β-SiC, Al_C, charge state +3, 2 unpaired electrons, off-site Al resembling a vacancy-interstitial pair | r²SCAN | displacement of Al from the lattice site: 1.45 Å